compound; symmetry; case; theory; remark; result
MnSe2O5; C2/c; -; r²SCAN; -; highest spin magnetic moment among all atomic sites 4.560 Bohr magnetons
HfCo2PdSi4; Pm, No. 6; -; PW91; doubtful: it includes the strain energy of another functional's geometry; formation energy from the elements -0.41 eV atom⁻¹
Sn7Si5; Cm, No. 8; -; AM05; -; atomic volume 28.5 A^3/atom
HfSnS4; P-3m1, No. 164; -; rev-vdW-DF2; -; average electron effective mass 0.45 m_e
LaTiNSe2; I2_12_12_1, No. 24; -; vdW-DF-cx+U; doubtful; average DOS within approximately ±0.2 eV of the Fermi level 0.166 states/eV per atom
Ti3MoAl8; Imm2, No. 44; -3% biaxial strain in the (001) plane; GGA-PBEsol; -; "largest Ti–ligand distance in the first coordination shell 3.114 Å; ε_zz (z normal to the (001) plane) 2.236 %"
KCuTiN2; P-4m2, No. 115; -; GGA-PBEsol; -; average electron effective mass 0.45 m_e
Co2Ag2AlAs; P3m1, No. 156; +4.5% uniaxial strain along [0001], other dimensions held; optB86b-vdW; doubtful; highest spin magnetic moment among all atomic sites 0.000 Bohr magnetons
CaH4CdO4; -; ultrathin sheet; HSE03; -; calculated smallest valence-to-conduction band gap at the same k-point 4.125 eV
TiV2NbO8; Cmm2; -3% uniaxial strain along [001], other dimensions held; GGA-PBE; -; net magnetic moment μ 0.25 μB/atom
ZrTlAlAs2; P-4m2, No. 115; -; GGA-PBEsol; -; formation energy from the elements -0.21 eV atom⁻¹
rock-salt TiN; Fm-3m; -; GGA-PBE; without LO-TO splitting; top zone-centre optical mode 506 cm⁻¹
In4Al2N3As3; Pmm2; -3% biaxial strain in the (001) plane; GGA-PBE; -; average DOS within approximately ±0.4 eV of the Fermi level 0.210 states/eV per atom
ScBiTi2O6; P4/mmm; -; GGA-PBEsol; -; "average DOS within approximately ±0.2 eV of the Fermi level 0.780 states/eV per atom; near-E_F spin polarization 13.55 %; highest spin magnetic moment among all atomic sites 0.153 Bohr magnetons"
MnFePtNi9; P3m1, No. 156; -; GGA-PBE; -; "average DOS within approximately ±0.4 eV of the Fermi level 1.123 states/eV per atom; near-E_F spin polarization -43.11 %; highest spin magnetic moment among all atomic sites 3.422 Bohr magnetons"
Ge2InSbTe5; P3m1, No. 156; -0.8% uniaxial strain along [1-100]; r²SCAN; -; average DOS within approximately ±0.2 eV of the Fermi level 0.274 states/eV per atom
ordered Zr0.5Ti0.5O2; I-4m2, No. 119; +1% biaxial strain in the (001) plane; GGA-PBE; -; "directional harmonic mean hole mass ⟨1/m_h*⟩⁻¹ 2.672 m_e; strain energy 1.951 meV/atom; direction-averaged in-plane stress σ_ip (positive for tension) 2.397 GPa"
Al3BN4; P-43m, No. 215; +1.2% biaxial strain in the (001) plane; GGA-PBEsol; -; "mass per unit volume 3.284 g/cm3; mean NN distance 1.743 Å; shortest B nearest-neighbour distance 1.656 Å; largest B–ligand distance in the first coordination shell 1.656 Å; ε_zz (z normal to the (001) plane) -1.210 %"
WRe3S4Te4; P3m1, No. 156; -; optB88-vdW; -; average DOS within approximately ±0.4 eV of the Fermi level 0.591 states/eV per atom
Ge2COS; Cc, No. 9; +1.5% biaxial strain in the (001) plane, other dimensions held; GGA-PBEsol; -; directional harmonic mean hole mass ⟨1/m_h*⟩⁻¹ 1.563 m_e
NaAuO; Cmme, No. 67; -; MACE-MPA-0 (machine-learned potential); -; formation energy from the elements -0.82 eV atom⁻¹
NaAuC2N2; R-3, No. 148; +1% biaxial strain in the (0001) plane, other dimensions held; r²SCAN; -; calculated smallest valence-to-conduction band gap at the same k-point 1.868 eV
LiPdIn2; Fm-3m, No. 225; -; GGA-PBE; -; "average DOS within approximately ±0.2 eV of the Fermi level 0.277 states/eV per atom; mean Fermi velocity ⟨v_F⟩ 10.46 10⁵ m/s; shear modulus (VRH average) 26.12 GPa; E_VRH 69.48 GPa; elastic stiffness constant C11 82.10 GPa; elastic stiffness constant C12 61.10 GPa"
LiBaAs; P-6m2, No. 187; +1.2% biaxial strain in the (0001) plane; SevenNet-l3i5 (machine-learned potential); without LO-TO splitting; top zone-centre optical mode 300 cm⁻¹